DFT results

* ScAl7N8 [Cm], Ir on Al's site, an ordered alloy, on the 2a site with 4 N neighbours at a mean 1.91 Å: DD-RSH-CAM Ir–N nearest-neighbour bond length for charge -3 2.02 Å, Ir dopant offset from the lattice site at q = -3 0.60 Å, Ir–N nearest-neighbour bond length for charge -4 2.14 Å, Ir dopant offset from the lattice site at q = -4 0.73 Å